{"compound": "Sr3LaY2Te6", "space_group": "C2/m, #12", "method": "r²SCAN+rVV10", "mean Bader basin volume (Sr) [Å³]": 20.2, "mean Bader basin volume (La) [Å³]": 24.7, "mean Bader basin volume (Y) [Å³]": 17.8, "mean Bader basin volume (Te) [Å³]": 46.3}
{"compound": "Ca5Ga5Sn", "space_group": "P-6m2, #187", "method": "r2SCAN", "mean Bader basin volume (Ca) [Å³]": 15.8, "mean Bader basin volume (Ga) [Å³]": 25.7, "mean Bader basin volume (Sn) [Å³]": 57.1}
{"compound": "Ca2PdP3", "space_group": "P21/c, #14", "method": "r2SCAN", "mean Bader basin volume (Ca) [Å³]": 13.6, "mean Bader basin volume (Pd) [Å³]": 23.0, "mean Bader basin volume (P) [Å³]": 23.6}
{"compound": "Ba12Au6N", "space_group": "R-3, #148", "method": "r2SCAN", "mean Bader basin volume (Ba) [Å³]": 36.9, "mean Bader basin volume (Au) [Å³]": 52.6, "mean Bader basin volume (N) [Å³]": 22.3}
{"compound": "CuCrAsO6", "space_group": "P42nm, #102", "method": "r²SCAN+U", "mean Bader basin volume (Cu) [Å³]": 7.5, "mean Bader basin volume (Cr) [Å³]": 6.7, "mean Bader basin volume (As) [Å³]": 5.8, "mean Bader basin volume (O) [Å³]": 10.7}
{"compound": "LiSrBi", "space_group": "Pnma, #62", "method": "r²SCAN+rVV10", "mean Bader basin volume (Li) [Å³]": 4.2, "mean Bader basin volume (Sr) [Å³]": 21.8, "mean Bader basin volume (Bi) [Å³]": 59.7}
{"compound": "SmAu2Si2", "space_group": "I4/mmm, #139", "method": "r2SCAN", "mean Bader basin volume (Sm) [Å³]": 18.5, "mean Bader basin volume (Au) [Å³]": 21.7, "mean Bader basin volume (Si) [Å³]": 15.8}
{"compound": "Cr2MoO8", "space_group": "Cmm2, #35", "method": "r²SCAN+U+rVV10", "mean Bader basin volume (Cr) [Å³]": 6.9, "mean Bader basin volume (Mo) [Å³]": 9.1, "mean Bader basin volume (O) [Å³]": 14.6}
{"compound": "Pt2Si3", "space_group": "P63/mmc, #194", "method": "r2SCAN", "mean Bader basin volume (Pt) [Å³]": 22.7, "mean Bader basin volume (Si) [Å³]": 11.3}
{"compound": "Ba4AgGaS6", "space_group": "P21/c, #14", "method": "r²SCAN+rVV10", "mean Bader basin volume (Ag) [Å³]": 21.0, "mean Bader basin volume (Ba) [Å³]": 26.6, "mean Bader basin volume (Ga) [Å³]": 12.3, "mean Bader basin volume (S) [Å³]": 30.8}
{"compound": "Ca2Zn10Al", "space_group": "Pnnm, #58", "method": "r2SCAN", "mean Bader basin volume (Ca) [Å³]": 14.9, "mean Bader basin volume (Zn) [Å³]": 18.8, "mean Bader basin volume (Al) [Å³]": 12.5}
{"compound": "Rh3Ir7", "space_group": "C2/m, #12", "method": "r2SCAN", "mean Bader basin volume (Rh) [Å³]": 12.8, "mean Bader basin volume (Ir) [Å³]": 14.6}